{"formula": "gaseous (SiH2O)3⁺", "case": "doublet, cation of: cyclotrisiloxane", "xc": "ωB97X-D3(BJ)", "zero-point energy [eV]": 1.735}